At the DFT-r2SCAN level, Ag at the Σ3(111)[1-10] coherent twin boundary in fcc Rh (solute coverage 1.33 atoms/nm²) (remark: this method missed its lab check) shows an impurity segregation energy at its preferred segregation site, relative to its preferred site in bulk rhodium (negative if bound) of -0.09 eV.